r2SCAN+rVV10 gives Bi$_{2}$AuLa (P4/nmm, No. 129) a ΔE$_{f}$ of -0.73 eV/atom. r2SCAN predicts that InCdSbTe (R3m, No. 160) has a ΔE$_{f}$ of -0.39 eV/atom. r2SCAN predicts that ZnCd$_{4}$S$_{5}$ (R3m, No. 160) has a ΔE$_{f}$ of -0.82 eV/atom. r2SCAN+rVV10 gives K3NbTe4 (I-43m) a ΔE$_{f}$ of -0.94 eV/atom. r2SCAN+rVV10 predicts that Pt$_{3}$Nb (Pmmn, No. 59) has a ΔE$_{f}$ of -0.73 eV/atom. r2SCAN gives Mg2PtGe (P63/mmc) a ΔE$_{f}$ of -0.61 eV/atom. HSE06 gives Cd$_{5}$OS$_{4}$ (I-4, No. 82) a ΔE$_{f}$ of -0.80 eV/atom. HSEsol predicts that CoTi$_{7}$C$_{16}$O$_{48}$ (P-1, No. 2) has a ΔE$_{f}$ of -1.87 eV/atom. r2SCAN+rVV10 predicts that AlCdCuTe$_{3}$ (C222$_{1}$, No. 20) has a ΔE$_{f}$ of -0.42 eV/atom. r2SCAN predicts that PbCd2O4 (Pbam) has a ΔE$_{f}$ of -1.17 eV/atom. r2SCAN gives Mo$_{15}$Tl$_{3}$Se$_{19}$ (P2$_{1}$/m, No. 11) a ΔE$_{f}$ of -0.60 eV/atom. r2SCAN gives NaZr$_{2}$As$_{3}$O$_{12}$ (R-3c, No. 167) a ΔE$_{f}$ of -2.27 eV/atom. r2SCAN gives SrGaP (Pnma) a ΔE$_{f}$ of -0.95 eV/atom. r2SCAN predicts that Rh$_{48}$W$_{23}$V (Pm, No. 6) has a ΔE$_{f}$ of -0.27 eV/atom. r2SCAN+rVV10 gives Zr$_{4}$BN$_{2}$ (Cmcm, No. 63) a ΔE$_{f}$ of -1.39 eV/atom. r2SCAN gives BiTeSe (C2/m, No. 12) a ΔE$_{f}$ of -0.28 eV/atom. r2SCAN+rVV10 gives CuZr (Cm, No. 8) a ΔE$_{f}$ of -0.14 eV/atom. r2SCAN gives Rb24Pb7SnF48 (P1) (no spin) a ΔE$_{f}$ of -2.75 eV/atom. r2SCAN predicts that Pt$_{4}$Ni$_{3}$ (I4/mmm, No. 139) has a ΔE$_{f}$ of -0.13 eV/atom. r2SCAN predicts that MoSn$_{11}$Sr$_{4}$O$_{16}$ (P1, No. 1) has a ΔE$_{f}$ of -1.76 eV/atom. vdW-DF-cx predicts that PbBaO$_{2}$ (C2/c, No. 15) has a ΔE$_{f}$ of -1.97 eV/atom. r2SCAN+rVV10 gives Zn$_{5}$TeSe$_{4}$ (I-4m2, No. 119) a ΔE$_{f}$ of -0.75 eV/atom. r2SCAN+rVV10 predicts that Ga2SiS (P-4m2) has a ΔE$_{f}$ of -0.30 eV/atom. r2SCAN+rVV10 gives α-NaFeO2-type HfSrN$_{2}$ (R-3m, No. 166) a ΔE$_{f}$ of -1.68 eV/atom. r2SCAN+rVV10 predicts that BeCdSn₂P₄ (I4̄, No. 82) has a ΔE$_{f}$ of -0.21 eV/atom. r2SCAN+rVV10 gives SnSc$_{2}$S (R-3m, No. 166) a ΔE$_{f}$ of -1.39 eV/atom. r2SCAN gives Sc5Ge2Te2 (Cmce) a ΔE$_{f}$ of -1.10 eV/atom. r2SCANh predicts that In$_{8}$Cu$_{7}$PbS$_{16}$ (I-4, No. 82) has a ΔE$_{f}$ of -0.61 eV/atom. r2SCAN gives Ru$_{3}$WSi$_{2}$ (P2$_{1}$/m, No. 11) a ΔE$_{f}$ of -0.34 eV/atom. r2SCAN predicts that Ru$_{5}$TaHf$_{2}$B$_{2}$ (P4/mbm, No. 127) has a ΔE$_{f}$ of -0.75 eV/atom. r2SCAN predicts that ScYSrTe$_{4}$ (Pnma, No. 62) has a ΔE$_{f}$ of -1.70 eV/atom. r2SCAN predicts that V$_{3}$CSe (Cmcm, No. 63) has a ΔE$_{f}$ of -0.53 eV/atom.